Calculated properties

At the r2SCAN+rVV10 level, a surface Hf atom (bonded to 6 O, and to O of the adsorbate; 2.0 Å below the adsorbate-free surface's top heavy atom) beside reacted SiMe3(OMe) (split into C3H9Si (on O) and CH3O (on Hf)) on OH-terminated m-HfO2(-111) (terminal OH: 2.3 nm⁻², bridging OH: 2.3 nm⁻²) (0.76 nm⁻² coverage) (remark: other products may be lower) shows a shortest bond length Hf-O of 2.08 Å, a longest bond length Hf-O of 2.27 Å and a bond length Hf-O (to the adsorbate) of 2.06 Å.